Computed values

At the HSE06 at r2SCAN's lattice level, a defect pair of a Si substitutional on Hf and N at an interstitial site in baddeleyite-type HfO2 (charge state +2, C1 symmetry) shows an average distance between the defect N atom and 2 neighboring O atoms of 1.302 Å and an average distance between the defect Si atom and 2 neighboring O atoms of 1.655 Å. At the HSE06 at r2SCAN's lattice level, a defect pair of a N substitutional on O and a vacancy on the In sublattice in bixbyite In2O3 in #206 (charge state +4, C1 symmetry) (remark: further local modes may be missing) shows an average distance between the defect N atom and 2 neighboring O atoms of 1.223 Å. According to HSE06 at r2SCAN's lattice, a defect pair of a N substitutional on O and a vacancy on the In sublattice in InGaZnO4 in #10 (row-ordered Ga/Zn, charge state +4, C1 symmetry) (remark: the structure may be metastable in r2SCAN) has an average distance between the defect N atom and 2 neighboring O atoms of 1.223 Å.